Simulation summary

Calculations on tetragonal LaZn₂Sb in P4/mmm, tetragonal with HSE12s yield a calculated band gap of 0.00 eV. With HSE, we obtain for Ga2Al4P3N3 in P3m1 a calculated lowest direct band-gap energy E_dir of 0.315 eV.